First-principles data

a-In–Ga–Zn–O with cation ratio In:Ga:Zn = 1:1:2, O atom (bonded to 4 Zn; 3.10 Å from the defect) at an O vacancy holding two H (charge 0; as two H on metals; the missing O was bonded to 1 In, 1 Ga and 2 Zn; nearest metals In at 2.1 Å, Zn at 2.1 Å, Zn at 2.1 Å, Ga at 2.5 Å and Zn at 3.4 Å) by DFT (r2SCAN) (remark: such values missed their lab check; a learned potential made the glass) → electric quadrupole coupling constant C_Q of the O-17 nucleus -1.04 MHz, quadrupole asymmetry parameter η 0.12
a-In–Ga–Zn–O with cation ratio In:Ga:Zn = 3:1:1, O atom (bonded to 3 In and 1 Ga at 1.90 to 2.26 Å), non-defective cell, melt-quench realization 6 by LAK on r2SCAN geometries (remark: such values missed their lab check; a learned potential made the glass) → electric quadrupole coupling constant C_Q of the O-17 nucleus -1.42 MHz
a-In–Ga–Zn–O with cation ratio In:Ga:Zn = 5:1:6, O atom (neighbours Ga at 1.85 Å (which has 4 O), Zn at 2.10 Å (4 O), Zn at 2.11 Å (4 O), In at 2.48 Å (6 O); 1.64 Å from the defect) at an O vacancy (charge +2; the missing O was bonded to 1 In, 1 Ga and 2 Zn; nearest metals Zn at 1.9 Å, Zn at 2.2 Å, Ga at 2.4 Å, In at 2.6 Å and Zn at 3.1 Å) by LAK on r2SCAN geometries (remark: such values missed their lab check; a learned potential made the glass) → electric quadrupole coupling constant C_Q of the O-17 nucleus -2.78 MHz, quadrupole asymmetry parameter η 0.76
amorphous In-Ga oxide (In:Ga = 2:1), O atom (bonded to 3 In at 2.05 to 2.14 Å), defect-free, quenched sample 7 by LAK on r2SCAN geometries (remark: such values missed their lab check; a learned potential made the glass) → electric quadrupole coupling constant C_Q of the O-17 nucleus 4.33 MHz
a-In–Ga–Zn–O with cation ratio In:Ga:Zn = 4:1:1, O atom (bonded to 2 In and 1 Ga; 3.36 Å from the defect) at interstitial H (charge +1; as a hydroxyl; nearest metals Zn at 2.4 Å, Ga at 2.5 Å, In at 2.6 Å, In at 2.8 Å and In at 2.9 Å) by HSE06 on r2SCAN geometries (remark: such values missed their lab check; a learned potential made the glass) → electric quadrupole coupling constant C_Q of the O-17 nucleus 6.03 MHz
amorphous Ga-Zn oxide (Ga:Zn = 1:2), O atom (neighbours Ga at 1.83 Å (which has 4 O), Zn at 1.91 Å (4 O), Zn at 1.95 Å (4 O); 3.77 Å from the defect) at an O vacancy holding one H (charge -1; as H on metal; the missing O was bonded to 4 Zn; nearest metals Zn at 1.8 Å, Zn at 1.8 Å, Zn at 2.0 Å, Zn at 2.2 Å and Ga at 3.1 Å) by DFT (r2SCAN) (remark: such values missed their lab check; a learned potential made the glass; it may ionize in a larger cell; metals trap two of the electrons, and in HSE06 such forms are almost never as stable as charge +1) → electric quadrupole coupling constant C_Q of the O-17 nucleus 4.23 MHz, quadrupole asymmetry parameter η 0.81
amorphous In-Ga-Zn oxide (In:Ga:Zn = 3:2:1), O atom (bonded to 2 In, 1 Ga and 1 Zn; to 2 In and 1 Ga without the defect; 3.28 Å from the defect) at an O vacancy (charge 0; the missing O was bonded to 2 In, 1 Ga and 1 Zn; nearest metals Zn at 1.5 Å, Ga at 1.7 Å, In at 2.2 Å, In at 2.7 Å and In at 3.2 Å) by HSE06 on r2SCAN geometries (remark: such values missed their lab check; a learned potential made the glass) → electric quadrupole coupling constant C_Q of the O-17 nucleus 3.76 MHz
amorphous Ga-Zn oxide (Ga:Zn = 1:1), O atom (bonded to 2 Ga and 2 Zn at 1.83 to 2.47 Å), defect-free, quenched sample 8 by r2SCAN with semicore states (remark: such values missed their lab check; a learned potential made the glass) → electric quadrupole coupling constant C_Q of the O-17 nucleus 4.88 MHz
amorphous In-Zn oxide (In:Zn = 1:5), O atom (neighbours Zn at 1.94 Å (which has 4 O), Zn at 1.95 Å (3 O), Zn at 2.02 Å (4 O), Zn at 2.11 Å (4 O); 3.54 Å from the defect) at an O vacancy holding one H (charge -1; as H on metal; the missing O was bonded to 1 In and 3 Zn; nearest metals Zn at 1.9 Å, Zn at 2.0 Å, Zn at 2.1 Å, In at 2.6 Å and Zn at 3.1 Å) by HSE06 on r2SCAN geometries (remark: such values missed their lab check; a learned potential made the glass; metals trap two of the electrons, and in HSE06 such forms are almost never as stable as charge +1) → electric quadrupole coupling constant C_Q of the O-17 nucleus -2.16 MHz, quadrupole asymmetry parameter η 0.69
a-In–Ga–Zn–O with cation ratio In:Ga:Zn = 1:3:6, O atom (bonded to 1 In, 1 Ga and 2 Zn; to 1 Ga and 2 Zn without the defect; 3.92 Å from the defect) at interstitial H (charge -1; as H on metal; nearest metals Zn at 1.7 Å, Zn at 1.8 Å, Zn at 1.9 Å, Zn at 2.4 Å and Ga at 3.1 Å) by DFT (r2SCAN) (remark: such values missed their lab check; a learned potential made the glass; usually not the lowest form at this charge; includes a lasting rearrangement of the glass) → electric quadrupole coupling constant C_Q of the O-17 nucleus -3.10 MHz, quadrupole asymmetry parameter η 0.24
a-In–Ga–Zn–O with cation ratio In:Ga:Zn = 3:1:2, O atom (bonded to 1 In, 1 Ga and 2 Zn; 3.93 Å from the defect) at interstitial H (charge -1; as a hydroxyl; nearest metals Ga at 2.4 Å, Ga at 2.5 Å, In at 2.6 Å, In at 2.7 Å and Zn at 3.2 Å) by DFT (r2SCAN) (remark: such values missed their lab check; a learned potential made the glass; it may ionize in a larger cell; metals trap two of the electrons, and in HSE06 such forms are almost never as stable as charge +1) → electric quadrupole coupling constant C_Q of the O-17 nucleus -4.50 MHz, quadrupole asymmetry parameter η 0.33
gallium zinc oxide (amorphous, 2 Ga per 1 Zn), O atom (bonded to 2 Ga and 1 Zn; 3.63 Å from the defect) at interstitial H (charge +1; as a hydroxyl; nearest metals Ga at 2.4 Å, Ga at 2.4 Å, Ga at 2.6 Å, Ga at 2.9 Å and Ga at 2.9 Å) by DFT (r2SCAN) (remark: such values missed their lab check; a learned potential made the glass; includes a lasting rearrangement of the glass) → electric quadrupole coupling constant C_Q of the O-17 nucleus 6.21 MHz, quadrupole asymmetry parameter η 0.33
gallium zinc oxide (amorphous, 5 Ga per 1 Zn), O atom (bonded to 1 Ga and 2 Zn; 3.06 Å from the defect) at an O vacancy holding one H (charge -1; as H on metal; the missing O was bonded to 3 Ga and 1 Zn; nearest metals Ga at 1.6 Å, Ga at 1.7 Å, Ga at 2.3 Å, Zn at 2.6 Å and Ga at 3.4 Å) by LAK on r2SCAN geometries (remark: such values missed their lab check; a learned potential made the glass; metals trap two of the electrons) → electric quadrupole coupling constant C_Q of the O-17 nucleus 4.56 MHz
a-In–Ga–Zn–O with cation ratio In:Ga:Zn = 1:4:1, O atom (bonded to 2 Ga and 1 Zn at 1.81 to 2.07 Å), non-defective cell, melt-quench realization 5 by r2SCAN with semicore states (remark: such values missed their lab check; a learned potential made the glass) → electric quadrupole coupling constant C_Q of the O-17 nucleus -4.74 MHz
gallium zinc oxide (amorphous, 1 Ga per 5 Zn), O atom (bonded to 1 Ga and 2 Zn; 3.76 Å from the defect) at interstitial H (charge +1; as a hydroxyl; nearest metals Zn at 2.5 Å, Zn at 2.5 Å, Ga at 2.7 Å, Zn at 2.9 Å and Zn at 3.3 Å) by DFT (r2SCAN) (remark: such values missed their lab check; a learned potential made the glass) → electric quadrupole coupling constant C_Q of the O-17 nucleus 4.44 MHz, quadrupole asymmetry parameter η 0.21
a-In–Ga–Zn–O with cation ratio In:Ga:Zn = 10:1:1, O atom (bonded to 2 In and 2 Zn; 3.43 Å from the defect) at an O vacancy (charge 0; the missing O was bonded to 4 In; nearest metals In at 1.7 Å, In at 2.0 Å, In at 2.5 Å, In at 2.9 Å and Zn at 3.7 Å) by DFT (r2SCAN) (remark: such values missed their lab check; a learned potential made the glass) → electric quadrupole coupling constant C_Q of the O-17 nucleus 1.69 MHz, quadrupole asymmetry parameter η 0.24
amorphous In-Ga-Zn oxide (In:Ga:Zn = 2:1:1), O atom (neighbours Ga at 1.86 Å (which has 4 O), Ga at 1.90 Å (3 O), Zn at 1.99 Å (4 O); 3.15 Å from the defect) at an O vacancy with one H 2.6 Å away (charge -1; as H on metal; the missing O was bonded to 1 In, 1 Ga and 2 Zn; the metals nearest to the vacant site are Ga at 1.6 Å, In at 1.7 Å, Zn at 2.2 Å, Zn at 2.3 Å and Zn at 3.6 Å) by DFT (r2SCAN) (remark: such values missed their lab check; a learned potential made the glass; metals trap two of the electrons, and in HSE06 such forms are almost never as stable as charge +1) → electric quadrupole coupling constant C_Q of the O-17 nucleus 4.94 MHz, quadrupole asymmetry parameter η 0.32
indium gallium oxide (amorphous, 1 In per 2 Ga), O atom (bonded to 2 In and 1 Ga at 1.84 to 2.30 Å), non-defective cell, melt-quench realization 4 by r2SCAN with semicore states (remark: such values missed their lab check; a learned potential made the glass) → electric quadrupole coupling constant C_Q of the O-17 nucleus -3.97 MHz
indium gallium oxide (amorphous, 1 In per 5 Ga), O atom (bonded to 3 Ga; to 4 Ga without the defect; 2.99 Å from the defect) at an O vacancy holding one H (charge -1; as H on metal; the missing O was bonded to 1 In and 2 Ga; nearest metals Ga at 1.6 Å, Ga at 2.0 Å, In at 2.2 Å, Ga at 3.3 Å and Ga at 3.3 Å) by LAK on r2SCAN geometries (remark: such values missed their lab check; a learned potential made the glass; metals trap two of the electrons, and in HSE06 such forms are almost never as stable as charge +1) → electric quadrupole coupling constant C_Q of the O-17 nucleus 2.82 MHz
a-In–Ga–Zn–O with cation ratio In:Ga:Zn = 2:3:1, O atom (bonded to 1 In, 1 Ga and 2 Zn; 3.28 Å from the defect) at interstitial H (charge -1; as H on metal; nearest metals Zn at 1.6 Å, Zn at 1.8 Å, In at 2.6 Å, Ga at 3.1 Å and Ga at 3.4 Å) by LAK on r2SCAN geometries (remark: such values missed their lab check; a learned potential made the glass; usually not the lowest form at this charge; includes a lasting rearrangement of the glass) → electric quadrupole coupling constant C_Q of the O-17 nucleus 2.22 MHz
a-In–Ga–Zn–O with cation ratio In:Ga:Zn = 5:1:3, O atom (bonded to 3 In and 1 Zn at 1.97 to 2.25 Å), non-defective cell, melt-quench realization 5 by LAK on r2SCAN geometries (remark: such values missed their lab check; a learned potential made the glass) → electric quadrupole coupling constant C_Q of the O-17 nucleus -1.86 MHz
indium zinc oxide (amorphous, 1 In per 3 Zn), O atom (bonded to 1 In and 3 Zn; 2.74 Å from the defect) at an O vacancy holding one H (charge -1; as H on metal; the missing O was bonded to 1 In and 3 Zn; nearest metals In at 1.7 Å, Zn at 1.9 Å, Zn at 2.0 Å, Zn at 2.2 Å and Zn at 3.1 Å) by LAK on r2SCAN geometries (remark: such values missed their lab check; a learned potential made the glass; it may ionize in a larger cell; metals trap two of the electrons, and in HSE06 such forms are almost never as stable as charge +1) → electric quadrupole coupling constant C_Q of the O-17 nucleus -3.81 MHz
a-InGaZnO4 (low density, 4.75 g/cc), O atom (bonded to 1 In, 1 Ga and 1 Zn; 2.74 Å from the defect) at an O vacancy holding two H (charge 0; as two H on metals; the missing O was bonded to 2 In, 1 Ga and 1 Zn; nearest metals In at 2.0 Å, Ga at 2.3 Å, Zn at 2.6 Å, In at 2.6 Å and Zn at 3.5 Å) by LAK on r2SCAN geometries (remark: such values missed their lab check; a learned potential made the glass; includes a lasting rearrangement of the glass) → electric quadrupole coupling constant C_Q of the O-17 nucleus 4.89 MHz
amorphous In-Zn oxide (In:Zn = 2:1), O atom (bonded to 2 In and 1 Zn at 1.99 to 2.18 Å), defect-free, quenched sample 8 by r2SCAN with semicore states (remark: such values missed their lab check; a learned potential made the glass) → electric quadrupole coupling constant C_Q of the O-17 nucleus 3.05 MHz